DFT results

crystal & space group & system & functional & remark & result & experiment \\
\hline
NaZnAs & P4/nmm & +2.25% biaxial strain in the (001) plane, other dimensions held & DFT-r2SCAN & without LO-TO splitting & highest phonon wavenumber at q = 0 (without LO–TO splitting) 218 cm-1 & - \\
Ge$_{2}$In$_{2}$O$_{5}$ & P$\bar{3}$m1 & - & r2SCAN+rVV10 & - & theoretical minimum direct band gap 0.627 eV & - \\
L10 CoNi & - & - & DFT-PBEsol & - & unit cell dimension a 2.422 Å; lattice constant c 3.536 Å; crystallographic density D$_{x}$ 9.421 g/cm3; mean nearest-neighbor separation 2.422 Å & - \\
Li$_{2}$AuPtCd$_{4}$ & R3m & - & RPBE & - & DOS near E$_{F}$ (about ±0.2 eV) 0.286 states/eV per atom & - \\
NiAl & R-3m & -0.8% biaxial strain in the (0001) plane & EAM (force field) & - & strain-induced change in total energy 1.554 meV per atom; direction-averaged in-plane stress σ$_{ip}$ (positive for tension) -2.601 GPa & - \\
YSc$_{2}$In$_{2}$N$_{5}$ & Imm2 & - & SevenNet-l3i5 (machine-learned potential) & - & average volume per atom 13 Å3/atom & - \\
wurtzite BeO & P63mc & +1.2% biaxial strain in the (0001) plane & DFT-HSE06 & - & theoretical electronic band gap 9.1 eV & unstrained BeO (P63mc): band gap = 10.59 eV (ground-state structure, not zinc-blende) \\
Cu6ZnBi & Pmm2 & +2% biaxial strain in the (010) plane, other dimensions held & DFT (LDA) & - & DOS near E$_{F}$ (about ±0.2 eV) 0.288 states/eV per atom & - \\
antifluorite Mg$_{2}$Sn & - & - & DFT-r2SCAN & - & theoretical minimum direct band gap 2.012 eV & smallest direct gap = 1.2 eV \\
ε-Fe$_{3}$N & - & +2% biaxial strain in the (11-20) plane & DFT-PBEsol & doubtful & strain-induced change in total energy 8.482 meV per atom & - \\
Hf$_{2}$ZrCN$_{2}$ & I4/mmm & - & DFT-PBEsol & - & average volume per atom 12 Å3/atom & - \\
Cs$_{2}$CdSeSO$_{6}$ & R$\bar{3}$m & R-3m order with 0% unlike pairs & DFT (LDA) & doubtful: it includes the strain energy of another functional's geometry & ΔE vs. R3m order 1.919 meV per atom & - \\
In$_{2}$GaAlAs$_{4}$ & Pmm2 & -0.8% biaxial strain in the (100) plane & DFT-PBEsol & - & strain-induced change in total energy 1.420 meV per atom; direction-averaged in-plane stress σ$_{ip}$ (positive for tension) -1.021 GPa & - \\
CuPt-ordered InGaP$_{2}$ & - & +1% uniaxial strain along [0001] & DFT-PBEsol & - & average strain perpendicular to the loading direction -0.218 % & - \\
BiSb$_{3}$SeTe$_{5}$ & Cm & - & DFT (LDA) & - & formation enthalpy -0.1 eV atom⁻¹ & - \\
SnWO$_{5}$ & Pm & +0.8% biaxial strain in the (001) plane & DFT-HSE06 & - & theoretical electronic band gap 1.8 eV & - \\
Hg2MgS2Se & I-4m2 & - & DFT-HSE06 & - & theoretical minimum direct band gap 1.169 eV & - \\
AuSbSeTe & P3m1 & - & DFT-PBE & without LO-TO splitting & highest phonon wavenumber at q = 0 (without LO–TO splitting) 134 cm-1 & - \\
tetragonal PbTiO$_{3}$ & P4mm & - & DFT-PBE & - & total-energy difference E − E_R3m -23.18 meV per atom & - \\
Ti2N2ClBr & Pmm2 & -0.75% biaxial strain in the (001) plane & MACE-MPA-0+D3(BJ) (machine-learned potential) & - & average volume per atom 17 Å3/atom & - \\
HfWSbP & Imm2 & +2.4% biaxial strain in the (001) plane, other dimensions held & DFT-PBEsol & doubtful & DOS near E$_{F}$ (about ±0.2 eV) 0.170 states/eV per atom; mean Fermi speed 3.674 10⁵ m/s & - \\
rhombohedral LiNO3 & #167 & - & HSE06@PBE & - & theoretical electronic band gap 5.2 eV & - \\
HfMoN$_{2}$ & Imm2 & - & DFT-PBEsol & doubtful: it includes the strain energy of another functional's geometry & formation enthalpy -1.1 eV atom⁻¹ & - \\
TaSi$_{2}$ & I4/mmm & - & WC & - & DOS near E$_{F}$ (about ±0.2 eV) 0.274 states/eV per atom; mean Fermi speed 7.677 10⁵ m/s & - \\